Computed values

amorphous InGaZnO4 with a low mass density of 5.53 g cm⁻³, O atom (bonded to 1 In, 1 Ga and 1 Zn; 2.55 Å from the defect) at an O vacancy (charge +2; the missing O was bonded to 2 Ga and 1 Zn; nearest metals Ga at 1.8 Å, Zn at 2.0 Å, Ga at 2.1 Å, Ga at 3.3 Å and Ga at 3.7 Å) by DFT (r2SCAN) (remark: not checked against measurements; a learned potential made the glass; without the cell's charged background, about 0.2 eV higher per unit of positive charge; with the core hole its sign may differ) -> O 1s binding energy shift in the initial-state approximation, relative to the O mean in the pristine film -0.18 eV, change in the atom's initial-state O 1s binding energy on introducing the defect -0.07 eV